First-principles data

Compound & Symmetry & System & Theory & Remark & Result & measured \\
\hline
orthorhombic SnTi$_3$ & - & +2.25% shear strain between [100] and [010] & r²SCAN & - & density of states within about 0.2 eV of the Fermi level 0.905 states/eV per atom; energy relative to the unstrained cell 0.989 meV/atom; shear stress 0.763 GPa & - \\
PdMoTiHf & P4mm & +1.2% biaxial strain in the (001) plane & PBEsol & - & density of states within about 0.2 eV of the Fermi level 0.669 states/eV per atom; mean Fermi velocity 3.681 10⁵ m/s; energy relative to the unstrained cell 4.263 meV/atom; mean in-plane stress, positive in tension 3.612 GPa & - \\
MnMoNbV & P4$_2$/mmc & on the lattice of VWMoMn & PBEsol & - & density of states within about 0.2 eV of the Fermi level 0.655 states/eV per atom; largest spin moment on one atom 0.000 μB & - \\
Ru$_3$MnLa$_2$As$_4$ & P$\bar{4}$m2 & on the lattice of La2MnCo3As4 & SOGGA & - & density of states within about 0.2 eV of the Fermi level 0.696 states/eV per atom; spin polarisation near the Fermi level -13.61 %; largest spin moment on one atom 2.771 μB & - \\
Sc3Cd2In & P4/mmm & +1.2% biaxial strain in the (100) plane & r²SCAN & - & density of states within about 0.2 eV of the Fermi level 0.850 states/eV per atom; energy relative to the unstrained cell 1.224 meV/atom; mean in-plane stress, positive in tension 0.815 GPa & - \\
WCo$_2$Ge$_2$ & I4/mmm & - & HSE06 & - & density of states within about 0.2 eV of the Fermi level 0.405 states/eV per atom; shear modulus (Hill average) 63.38 GPa; Young's modulus (Hill average) 173.7 GPa; elastic constant C11 290.4 GPa; elastic constant C12 198.5 GPa; elastic constant C13 171.0 GPa & - \\
ZnIrBa$_2$O$_6$ & Fm$\bar{3}$m & - & LDA & - & density of states within about 0.2 eV of the Fermi level 0.600 states/eV per atom; spin polarisation near the Fermi level 15.59 %; largest spin moment on one atom 0.946 μB & - \\
Mn$_2$C & I4/mcm & on the lattice of Mn2B & LDA & - & density of states within about 0.2 eV of the Fermi level 1.271 states/eV per atom; spin polarisation near the Fermi level 23.59 %; largest spin moment on one atom 0.429 μB & - \\
PdMnP & P$\bar{6}$2m & spins 120° order & LDA & - & density of states within about 0.2 eV of the Fermi level 0.772 states/eV per atom; largest spin moment on one atom 2.550 μB; energy relative to the parallel start 79.16 meV per Mn atom & - \\
GaAlCoY & Cmc2$_1$ & - & HSE06 & - & density of states within about 0.2 eV of the Fermi level 0.549 states/eV per atom & - \\
Y3Zn2Ga & P-3m1 & +2.4% biaxial strain in the (0001) plane & rMS-RPBEl & - & density of states within about 0.2 eV of the Fermi level 0.823 states/eV per atom & - \\
CdLa$_3$O & Pm$\bar{3}$m & on the lattice of La3ZnO & PBEsol & - & density of states within about 0.2 eV of the Fermi level 0.683 states/eV per atom & - \\
Au$_3$PdZr$_2$ & P4mm & - & PBEsol & - & density of states within about 0.2 eV of the Fermi level 0.440 states/eV per atom & - \\
Ru4Co3 & I4/mmm & - & r²SCAN & - & density of states within about 0.2 eV of the Fermi level 1.087 states/eV per atom; spin polarisation near the Fermi level -36.28 %; largest spin moment on one atom 1.999 μB & - \\
CoPt & R-3m & at 10 GPa & r²SCAN & - & density of states within about 0.2 eV of the Fermi level 0.849 states/eV per atom; mean Fermi velocity 4.475 10⁵ m/s; spin polarisation near the Fermi level -63.46 %; largest spin moment on one atom 2.006 μB & CoPt (CuAuI type, P4/mmm) at ambient pressure: ordered moment 1.6 μB (for Co, ordered) \\
OsCdBr$_6$ & R$\bar{3}$ & - & r²SCAN & doubtful: the cells may be in different spin or electronic states, so their differences needn't come from the stated change & density of states within about 0.2 eV of the Fermi level 0.930 states/eV per atom & - \\
PtNbS$_3$Se & P3m1 & - & vdW-DF & - & density of states within about 0.2 eV of the Fermi level 0.407 states/eV per atom & - \\
Zr2AgAuZn4 & Amm2 & - & SOGGA & - & density of states within about 0.2 eV of the Fermi level 0.467 states/eV per atom & - \\
ordered Cd$_{0.5}$Zn$_{0.5}$SnO$_2$ & Cmmm & - & PBEsol & - & density of states within about 0.2 eV of the Fermi level 0.103 states/eV per atom & - \\
IrTa & Pm$\bar{3}$m & - & r²SCAN+SOC & - & density of states within about 0.2 eV of the Fermi level 1.240 states/eV per atom & - \\
NiCoV$_2$Si$_2$ & P$\bar{4}$m2 & +1% biaxial strain in the (001) plane, other dimensions held & optB88-vdW & - & density of states within about 0.2 eV of the Fermi level 1.072 states/eV per atom; largest spin moment on one atom 0.340 μB & - \\
BiFeCa$_2$O$_6$ & C2/m & - & MS-B86bl & not the ground state & density of states within about 0.2 eV of the Fermi level 0.204 states/eV per atom; spin polarisation near the Fermi level 34.77 %; largest spin moment on one atom 2.726 μB & - \\
Hf$_3$MgC & Pm$\bar{3}$m & - & LDA & - & density of states within about 0.2 eV of the Fermi level 0.453 states/eV per atom & - \\
Pt3Se4 & R-3m & - & vdW-DF-cx & - & density of states within about 0.2 eV of the Fermi level 0.345 states/eV per atom & - \\